Simulation summary

Within DFT-PBEsol, the (100) surface of CdHg₂SeTe₂ in Cmc2₁ (film 13.5 angstroms in thickness) is found to have an ionization potential (IP) of 5.2 eV.
AsFrH in C2/m was studied in HSEsol, where its theoretical direct band gap equals 1.167 eV and its directionally averaged hole effective mass (harmonic mean) equals 0.587 mₑ.
Within DFT-r2SCAN, Al_Si in Co₂HfSi₂ (cobalt hafnium silicide) in I4/mmm (on 1 of 10 sublattice sites) is found to have a unit-cell parameter a of 3.716 angstrom, a lattice parameter c of 9.560 angstrom, a mean distance between the dopant and its 5 nearest neighbours of 2.294 angstrom and a change in cell volume per atom of 1.026 %.
Within HSE03, the (110) surface of Nb₂WMo₆ intermetallic in C2/m (film 8.4 angstroms in thickness) is found to have a theoretical electronic band gap of 0.0 eV.
Within PET-OMat-S (machine-learned potential), a neutral Cu-on-Sn antisite (site 2 of 3) in Ni2Au3CuSn6 in P-3m1 (36-atom cell, from the pure elements) is found to have a formation energy of 1.0 eV.
V_Ge⁰ in a sheet of AlGeTe₃ (40-site supercell) was studied in HSEsol (remark: doubtful), where its ionization potential (IP) equals 5.8 eV.
The (100) surface of AlBCu₂S₄ in I-4 (film 10.1 angstroms in thickness) was studied in r²SCAN+rVV10, where its surface formation energy equals 1.4 J/m2.
In the lab, CdTe (zinc blende, F-43m) shows an electron affinity of 4.28 eV (300 K). Within DFT (LDA), the (10-10) surface of wurtzite cadmium telluride (film 7.9 angstroms in thickness) is found to have an E_vac − E_CBM of 4.1 eV.
Within DFT-PBEsol, the (110) surface of Ti3Mo2Pt in P4/mmm (6.7 Å film) is found to have a surface formation energy of 2.4 J/m2.
Hf_W in WAl₅ intermetallic in P6₃22 (on 1 of 6 sublattice sites) was studied in DFT-PBEsol, where its electronic density of states near the Fermi level (within about 0.4 eV) equals 0.256 states/eV per atom.
TiV₃O₈ (titanium vanadium oxide) in C222 was studied in DFT-r2SCAN (remark: doubtful: the cell and its end members may not have kept one structure), where its TiO₂–VO₂ mixing energy (I41/amd endmembers as reference) equals 20.24 meV/atom.
Within PET-MAD-S 1.6 (machine-learned potential), As₂Mo₂P in Imm2 is found to have an isotropic shear modulus μ (Hill approximation) of 101.5 GPa, a modulus of elasticity (Hill average) of 243.8 GPa, a highest Gamma-point phonon wavenumber of the calculated cell of 448.3 cm^-1, a Mo₂P₃–Mo₂As₃ mixing energy (P-6m2 endmembers as reference) of 34.34 meV/atom, a Poisson's ratio (Voigt–Reuss–Hill average) of 0.201 and a polycrystalline longitudinal elastic wave velocity v_l of 6.094 km/s.
The (010) surface of BeCdHgTe₃ (beryllium cadmium mercury telluride) in Cm (film 8.7 angstroms in thickness) was studied in DFT-HSE06, where its ionization potential (IP) equals 5.6 eV.
The (001) surface of Zr₆Ru₅Pd intermetallic in Immm (film 13.8 angstroms in thickness) was studied in PET-MAD-S 1.6 (machine-learned potential), where its surface formation energy equals 2.2 J/m2.
The (10-10) surface of CN₂Zr₆ in P-31m (film 9.8 angstroms in thickness) was studied in DFT-PBEsol, where its surface formation energy equals 2.1 J/m2.
Within DFT-PBEsol, the (100) surface of AlGa₂N₂P in Imm2 (film 5.1 angstroms in thickness) is found to have an E_vac − E_CBM of 4.2 eV.
Within r²SCAN+rVV10, ScFe₂SnO₆ (scandium iron tin oxide) in R3 is found to have an electronic density of states near the Fermi level (within about 0.4 eV) of 0.433 states/eV per atom, a spin polarization ratio near the Fermi energy of -33.50 % and a highest spin moment of any atom of 3.791 Bohr magnetons.
V_Rh⁰ (8-fold site) in RuRh₂NiAl₄ intermetallic in P4mm (vs. pure elements, 32 atoms/cell) was studied in r²SCAN+SOC, where its formation energy equals 2.6 eV.
Within PET-OMat-S (machine-learned potential), a neutral Se vacancy (site 1 of 3) in NbW2S3Se3 in P3m1 (36-atom cell, from the pure elements) (remark: doubtful: it includes the strain energy of another functional's geometry) is found to have a formation energy of 2.0 eV.
The (110) surface of La2InGa in P4/mmm (5.4 Å film) was studied in HISS+SOC, where its theoretical electronic band gap equals 0.0 eV.
F_O in lutetium oxysulfide in P-3m1 (on 1 of 12 sublattice sites) was studied in DFT-r2SCAN, where its unit-cell parameter a equals 3.717 angstrom, its lattice parameter c equals 6.447 angstrom, its mean distance between the dopant and its 4 nearest neighbours equals 2.333 angstrom and its change in cell volume per atom equals 0.450 %.
Within DFT-PBEsol, the (010) surface of BaAuSbSe3 in P21/m (8.1 Å film) is found to have a surface formation energy of 0.2 J/m2.
Au substituting for Hf in HfSiO4 in I41/amd (1 in 8) was studied in LMBJ, where its total spin moment m_s of the cell equals 1 Bohr magnetons and its highest spin moment of any atom equals 0.395 Bohr magnetons.
Within DFT-r2SCAN, ScGa2CrO6 in R3 is found to have an E_f of -2.6 eV/atom.